First-principles data

Compound & Symmetry & Functional & Strongest infrared line [cm-1] & Strongest infrared line's intensity [km/mol] & Total infrared intensity [km/mol] & Highest polar longitudinal frequency [cm-1] & experiment \\
\hline
rhombohedral CaMg₃C₄O₁₂ & #155 & DFT (r2SCAN) & 1451 & 7478 & 14495 & 1622 & - \\
orthorhombic YTeO₆N & #64 & r²SCAN+rVV10 and r²SCAN & 316 & 1903 & 6269 & 1562 & - \\
RbAlF4 & P4/mmm & DFT (r2SCAN) & 329 & 617 & 1707 & 773 & - \\
monoclinic Ag₂BaSiTe₂Se₂ & #5 & r²SCAN+rVV10 and r²SCAN & 415 & 321 & 1429 & 426 & - \\
monoclinic Ag₃SbSe₂S₂ & #5 & r²SCAN+rVV10 and r²SCAN & 339 & 317 & 1182 & 354 & - \\
triclinic Mo₅Cu₄O₁₇ & #2 & DFT (r2SCAN) & 582 & 7679 & 23055 & 904 & - \\
orthorhombic Er₂CaS₄ & #62 & DFT (r2SCAN) & 197 & 969 & 3412 & 341 & - \\
monoclinic MnBiO₃ & #15 & r²SCAN+U and PBEsol+U & 311 & 804 & 5396 & 607 & - \\
WMoSe2S2 & P-3m1 & r²SCAN+rVV10 and r²SCAN & 293 & 94.6 & 110 & 429 & - \\
rhombohedral Sn₂MnZnO₆ & #146 & r²SCAN+U and HSE06 & 452 & 1987 & 6561 & 654 & - \\
orthorhombic SnAu₂S₃ & #36 & r²SCAN+rVV10 and r²SCAN & 349 & 303 & 870 & 389 & - \\
orthorhombic Ga₂GeO₄ & #40 & DFT (r2SCAN) & 490 & 1083 & 4481 & 916 & - \\
orthorhombic InMnBr₃ & #62 & r²SCAN+U+rVV10 and PBEsol+U & 138 & 175 & 744 & 213 & - \\
monoclinic In₂Na₂SiS₆ & #9 & DFT (r2SCAN) & 522 & 512 & 3336 & 556 & - \\
YCuO3 & Pbcm & DFT (r2SCAN) & 613 & 937 & 2975 & 711 & - \\
rhombohedral Sr₆CdHfB₆O₁₈ & #148 & DFT (r2SCAN) & 1162 & 7448 & 24911 & 1372 & - \\
monoclinic VSrF₅ & #15 & r²SCAN+U and HSE06 & 546 & 758 & 2235 & 685 & - \\
monoclinic Sn₂Mg₂As₃P & #5 & r²SCAN+rVV10 and r²SCAN & 339 & 368 & 2297 & 360 & - \\
PbZnF6 & R-3 & DFT (r2SCAN) & 494 & 613 & 1758 & 561 & - \\
orthorhombic ZnBaF₄ & #62 & DFT (r2SCAN) & 152 & 250 & 1333 & 516 & - \\
monoclinic Sc₂Te₃ & #11 & r²SCAN+rVV10 and r²SCAN & 188 & 731 & 2306 & 273 & - \\
delafossite CuYO₂ & #166 & DFT (r2SCAN) & 328 & 1388 & 2274 & 725 & - \\
zinc-blende BeO & - & DFT (r2SCAN) & 727 & 1674 & 1674 & 1107 & BeO (P63mc): zone-centre LO phonon = 32.7 THz \\
tetragonal TaTiFeO₆ & #102 & r²SCAN+U and HSE06 & 189 & 5378 & 16497 & 816 & - \\